Calculated properties

wolframite-type MgWO4 (space group P2/c, monoclinic), [100] axis strained uniaxially by +1.5% | PBE0@PBE | computed bandgap 5.8 eV [experiment: unstrained MgWO4 (wolframite, P2/c): band gap = 4.06 eV (direct, optical absorption)]
Cd5 Hg1 S3 Te3 (space group Cm, monoclinic) | MACE-MPA-0 (machine-learned potential) | polycrystalline shear modulus in the Voigt-Reuss-Hill approximation 13.60 GPa | aggregate Young's modulus Y (VRH) 36.56 GPa | Poisson's ratio (Voigt–Reuss–Hill average) 0.344 | polycrystalline longitudinal sound velocity 3.222 km s⁻¹ | transverse sound velocity vt of the polycrystalline aggregate 1.573 km s⁻¹ | elastic-constant Debye temperature TD 167.0 K
Ag4 In1 La1 (space group Cmmm, orthorhombic) | r²SCAN | ΔHf -0.3 eV atom⁻¹
Ag1 Sb1 Se1 (space group Pnma, orthorhombic), [001] axis strained uniaxially by +0.8% | SG4 | V/N 28 Å³ per atom
GaPO4 (space group C2/m) | GGA-PBEsol (remark: doubtful) | directionally averaged hole effective mass (harmonic mean) 4.973 m0
Au2 Cs1 O4 P1 (space group I-42m, tetragonal) | BLYP (remark: doubtful: it includes the strain energy of another functional's geometry) | ΔHf -1.1 eV atom⁻¹
RbAgRuCl6 (space group P312), on the lattice of KAgRuCl6 | HSE (remark: doubtful: the run may have ended in a false, metastable or unconverged electronic or spin state) | computed bandgap 0.0 eV
LaYBi2 (space group P4/mmm) | HSE (remark: without LO-TO splitting) | highest-frequency Γ mode without LO–TO splitting 134 1/cm
Cu2 In1 Te4 Y1 (space group P2/m, monoclinic) | GGA-PBEsol | ΔHf -0.5 eV atom⁻¹
Rh7Ni2 (space group P-31m) | DFT-LDA | DOS near EF (about ±0.2 eV) 1.757 states/eV per atom | maximum site-projected spin moment 0.000 μ_B
C1 F3 I1 (space group Cmc2_1, orthorhombic) | rev-vdW-DF2 (remark: doubtful: two programs disagree under rev-vdW-DF2) | V/N 20 Å³ per atom
Be1 Fe2 Si1 (space group P4/mmm, tetragonal) | r²SCAN (remark: doubtful: differences from other cells or methods may come from unequal k-meshes, smearings or other settings) | elastic tensor component C44 156.4 GPa